First-principles data

| Formula | Space group | Method | Mean electron mass [electron masses] |
|---|---|---|---|
| HgGa2Se2Te2 | C2 | rMGGAC | 0.22 |
| KCdYF6 | P312 | r2SCAN | 0.65 |
| CsSrAlI6 | No. 149 | PBEsol | 0.64 |
| Na2SnBr4 | No. 65 | PBEsol | 0.53 |
| Rb2KNaPt2C4 | No. 8 | r²SCAN+D3(BJ) | 0.26 |
| MgCdZn2Te2Se2 | No. 5 | r2SCAN | 0.14 |
| In2Al4P3As3 | No. 156 | PBEsol | 0.36 |
| Rb3AgO2 | Ibam | PBEsol | 0.64 |
| Cs2KRbAg2Sb2 | No. 6 | r2SCAN | 0.63 |
| NaBaAgGeSe4 | No. 82 | HISS | 0.48 |
| KLiO | No. 216 | HISS | 0.50 |
| CsTlY2Se4 | No. 187 | HSE06 | 0.65 |
| Ba2SnS4 | No. 11 | r2SCAN | 0.52 |
| LaLuS2F2 | No. 12 | r²SCAN-L | 0.49 |
| RbAg2H3 | Immm | r²SCAN+D4 | 0.22 |
| stannite Cu2ZnSiS4 | I-42m | r2SCAN | 0.24 |